DFT results

We ran r2SCAN on LaTiNbIr2 (I-4m2, tetragonal) and found that its ⟨ε_2^inter⟩ (800–2500 nm) is 28. We ran r2SCAN on Zr2Ru5ZnSi2 (P4/mbm, tetragonal) and found that its ⟨ε_2^inter⟩ (800–2500 nm) is 22. When ErGa2 (P6/mmm, hexagonal) is calculated with r2SCAN, the ⟨ε_2^inter⟩ (800–2500 nm) is 9.3. We ran r2SCAN on TaNi4Ga (C2/m) and found that its ⟨ε_2^inter⟩ (800–2500 nm) is 43. When Y2Rh3Pt (R-3m) is calculated with r2SCAN, the ⟨ε_2^inter⟩ (800–2500 nm) is 52. We ran r2SCAN on TaVC (P3m1) and found that its ⟨ε_2^inter⟩ (800–2500 nm) is 40. When Cu5ZnGa2 (P4/mmm, tetragonal) is calculated with r2SCAN, the ⟨ε_2^inter⟩ (800–2500 nm) is 4.9. We ran r2SCAN on Ca2NpIr3 (R-3m, rhombohedral) and found that its ⟨ε_2^inter⟩ (800–2500 nm) is 30. When ScNi2Cu (P4/mmm, tetragonal) is calculated with r2SCAN, the ⟨ε_2^inter⟩ (800–2500 nm) is 32. We ran r2SCAN on NiIr2Cu (P4mm, tetragonal) and found that its ⟨ε_2^inter⟩ (800–2500 nm) is 92. We ran r²SCAN+rVV10 on RhBi4 (P4/nbm, tetragonal) and found that its ⟨ε_2^inter⟩ (800–2500 nm) is 47. When Mg2Ru2As (P4/mbm) is calculated with r2SCAN, the ⟨ε_2^inter⟩ (800–2500 nm) is 16. When SmNi2As2 (P4/nmm, tetragonal) is calculated with r2SCAN, the ⟨ε_2^inter⟩ (800–2500 nm) is 35. When Ru3Ir (Pmm2, orthorhombic) is calculated with r2SCAN, the ⟨ε_2^inter⟩ (800–2500 nm) is 41. When Zr2Ru3Ga2 (C2/m) is calculated with r2SCAN, the ⟨ε_2^inter⟩ (800–2500 nm) is 21. We ran r2SCAN on Pd9Au2Zn (P4/mmm, tetragonal) and found that its ⟨ε_2^inter⟩ (800–2500 nm) is 38. We ran r2SCAN on LaMg3Ge2 (C2/m, monoclinic) and found that its ⟨ε_2^inter⟩ (800–2500 nm) is 31. When FeNi2GaN (P4/mmm, tetragonal) is calculated with r2SCAN, the ⟨ε_2^inter⟩ (800–2500 nm) is 26. When Mg4Pd5Au (P4/mmm) is calculated with r2SCAN, the ⟨ε_2^inter⟩ (800–2500 nm) is 23. When Y2ZrCu4Si4 (Immm) is calculated with r2SCAN, the ⟨ε_2^inter⟩ (800–2500 nm) is 25. We ran r2SCAN on Hf2BC (Cmcm, orthorhombic) and found that its ⟨ε_2^inter⟩ (800–2500 nm) is 12. When Zr5CuZn4 (P4/mmm) is calculated with r2SCAN, the ⟨ε_2^inter⟩ (800–2500 nm) is 33. When Pd9Sb2Te (P4/mmm, tetragonal) is calculated with r2SCAN, the ⟨ε_2^inter⟩ (800–2500 nm) is 35. When TiTaN (P4/mmm, tetragonal) is calculated with r2SCAN, the ⟨ε_2^inter⟩ (800–2500 nm) is 34.